First-principles data

| Formula | System | Method | Minimum adsorbate–surface Al–Ni distance [angstrom] | d_min(Al_ads-Al_surf) [angstrom] | Minimum adsorbate–surface Cl–Al distance [angstrom] | Maximum Al–Cl bond distance in the adsorbate [angstrom] |
|---|---|---|---|---|---|---|
| AlCl3 adsorbed on (110)-oriented, Al/Ni-terminated NiAl after prior adsorption of 3.2 PF3 per nm² | 0.94 nm² cell | rev-vdW-DF2 | 2.33 | 3.07 | 2.48 | 2.26 |